Calculated properties

amorphous InGaZnO4 of low density (4.75 g/cm³), Zn atom (bonded to 4 O at 1.97 to 2.04 Å), defect-free, quenched sample 4; r2SCAN (remark: such values missed their lab check; a learned potential made the glass); ⁶⁷Zn quadrupole coupling constant (C_Q) 11.7 MHz; quadrupolar asymmetry parameter ηQ 0.61